DFT results

We ran mBEEF on trigonal Ti$_{6}$CO$_{2}$ in P$\bar{3}$1m and found that its E$_{form}$ is -1.49 eV atom⁻¹.

We ran DFT-r2SCAN on cubic RuCrCoGa in F$\bar{4}$3m (remark: doubtful) and found that its E$_{form}$ is -0.14 eV atom⁻¹.

In experiments on LaAs (NaCl structure, Fm-3m), the formation enthalpy is -73 kcal/mol. We ran DFT-HSE06 on B2 LaAs (remark: doubtful: it includes the strain energy of another functional's geometry) and found that its E$_{form}$ is -1.41 eV atom⁻¹.

When GaSb2Se in C2/m (started as C2/m) is calculated with DFT-PBEsol, the E$_{form}$ is -0.15 eV atom⁻¹.

We ran r2SCAN+D3(BJ) on monoclinic Bi$_{4}$Sb$_{2}$Se$_{9}$ in Cm and found that its E$_{form}$ is -0.38 eV atom⁻¹.

When NbMoSeTe3 in P-6m2 is calculated with PET-OMAD-S (machine-learned potential) (remark: doubtful: it includes the strain energy of another functional's geometry), the E$_{form}$ is -0.46 eV atom⁻¹.

We ran r2SCAN+D3(BJ) on Ge5SSe5Te4 in P3m1 and found that its E$_{form}$ is -0.05 eV atom⁻¹.

When MgLa2O4 in Cmce is calculated with LAK (remark: doubtful: it includes the strain energy of another functional's geometry), the E$_{form}$ is -3.54 eV atom⁻¹.

We ran SevenNet-0 (machine-learned potential) on CaMn2As2 in P4/nmm (remark: not the ground state) and found that its E$_{form}$ is -0.47 eV atom⁻¹.

When Nb2WVO8 in Cmmm is calculated with r2SCAN+D3(BJ) (remark: not the ground state), the E$_{form}$ is -2.58 eV atom⁻¹.

When tetragonal CrFe$_{2}$ZnN in P4/mmm is calculated with DFT (LDA) (remark: doubtful: it includes the strain energy of another functional's geometry), the E$_{form}$ is -0.42 eV atom⁻¹.

When orthorhombic Pr$_{5}$P$_{4}$S in Immm is calculated with PET-OMat-S (machine-learned potential), the E$_{form}$ is -1.69 eV atom⁻¹.